We ran transition-state theory on optB88-vdW//r2SCAN+rVV10 on the reaction Ru(dmbd)(CO)3 → Ru(dmbd)(CO)2* + CO (Ru(dmbd)(CO)3 = tricarbonyl(2,3-dimethylbutadiene)ruthenium) on Si(100)-(2×1), with one Cl on each dimer atom (1.18 nm² cell, gas at 10 Pa) (remark: r2SCAN+rVV10 missed its lab check on sticking probabilities; the saddle may be that of another motion) and found that its log10(r_net / s⁻¹) per site at 150 °C, competing reactions neglected is -12.9, its log10(r_net / s⁻¹) per site at 250 °C, competing reactions neglected is -10.4, its log10(r_net / s⁻¹) per site at 350 °C, competing reactions neglected is -8.7 and its log10(r_net / s⁻¹) per site at 450 °C, competing reactions neglected is -7.4.

When boron replacing carbon in β-SiC (q = -1, defect density 1×10²⁰ cm⁻³, without phonon-carrier scattering) is calculated with r2SCAN + T-matrix and Boltzmann transport (remark: this method missed its lab check on dopants that give free carriers; the defect's scattering is probably a little low; the change in the bonds probably reaches beyond the atoms calculated), the LTC at 300 K with the defect modelled solely by changes in interatomic force constants is 453 W/(m K).

We ran scalar-relativistic LDA on a pair of neutral Rb and Mo atoms in vacuum (lowest electronic state found, classical scattering, repulsive part of the potential, vs. center-of-mass energy) (remark: not checked against measurements) and found that its diffusion cross-section Q⁽¹⁾ at E = 100 eV is 4.83 Å², its diffusion cross-section Q⁽¹⁾ at E = 300 eV is 3.05 Å², its diffusion cross-section Q⁽¹⁾ at E = 1000 eV is 1.64 Å² and its diffusion cross-section Q⁽¹⁾ at E = 3000 eV is 0.852 Å².

We ran transition-state theory on r2SCAN+rVV10 on the reaction [C2H5O]* + Ru(EtCp)2 → EtCp* + [C2H5O]Ru(EtCp) (Ru(EtCp)2 = bis(ethylcyclopentadienyl)ruthenium) at a full inhibitor layer of ethanol (bound by EtOH + OH* → C2H5O* + H2O; 5.4 per nm²), less one molecule per cell, on amorphous Al2O3 film surface with an areal OH density of 7.2/nm² (A = 1.11 nm², P = 10 Pa) (remark: not checked against measurements; a higher saddle may lie on the way; from a constrained structure, not a true saddle; one patch of a glass that a learned potential made; the products lie above the transition state; the slab has a lower form; with estimated vibrations) and found that its log10(r_net / s⁻¹) per site at 150 °C, competing reactions neglected is -44.1, its log10(r_net / s⁻¹) per site at 250 °C, competing reactions neglected is -36.2 and its log10(r_net / s⁻¹) per site at 350 °C, competing reactions neglected is -30.8.

When Al vacancy in PtAl (space group P213) is calculated with r2SCAN + transition-state theory with r2SCAN vibrations (remark: this method missed its lab check on diffusion in compounds), the log10 of the defect diffusion coefficient in cm²/s at 300 °C is -10.9.

When an O atom (bonded to 3 In; 2.86 Å from the defect) at an O vacancy holding one H (charge +1; as H on metal; the missing O was bonded to 3 In; nearest metals In at 2.1 Å, In at 2.2 Å, In at 2.4 Å, In at 3.1 Å and In at 3.2 Å) in amorphous oxide with a metal composition of In:Ga:Zn = 4:2:3 is calculated with DFT-r2SCAN (remark: such values missed their lab check; a learned potential made the glass), the ¹⁷O quadrupolar coupling constant C_Q is 5.59 MHz and the asymmetry parameter η of the electric field gradient tensor is 0.12.

When a substrate-free TiO2 film (tetragonal rutile, P42/mnm) with (100) orientation and 6 layers of cations (2×2 supercell, 3 × (NH substituted for O) per 54 Å² cell on each surface) is calculated with LDA on r2SCAN+rVV10 geometries (remark: not checked against measurements; sensitive to the arrangement of H), the abs. face-to-face vacuum-level offset is 0.03 eV.

We ran DFT-r2SCAN on a stack of SiO2 on relaxed Si0.25Ge0.75(001) (at interface 1) (remark: one small model of the interface; the alloy is an ordered stand-in; the same calculation in HSE06 missed its lab check) and found that its valence band offset, E_VBM(Si0.25Ge0.75) − E_VBM(a-SiO2) is 3.72 eV and its electron barrier height from the Si0.25Ge0.75 CBM to the amorphous SiO2 CBM is 2.17 eV.